First-principles data

Formula, Space group, Functional, Result
spinel CdCr₂O₄, Fd-3m, r²SCAN, calculated minimum direct band gap 2.35 eV; calculated band-gap energy (incl. SOC) 2.26 eV
Cu5Sc5O13, P1, r²SCAN, calculated minimum direct band gap 0.36 eV
SrB₂O₄, Pbcn, r²SCAN, calculated minimum direct band gap 5.74 eV
CuGaTeS, Cc, HSE, calculated minimum direct band gap 1.69 eV